DFT results

At the r2SCAN+rVV10 on rev-vdW-DF2 geometries level, an ordered monolayer of the sulfonic acid C10H5F17O3S (R-SO3H → RSO3* + H*, R = 1H,1H,2H,2H-perfluorodecyl, H* on a surface anion) on bare α-Al2O3(1-102) (3.08 molecules per nm², 3 per cell) (remark: not checked against measurements) shows a SAM formation energy per molecule vs the unfunctionalized surface and gas-phase precursor (negative if exothermic) of -4.39 eV.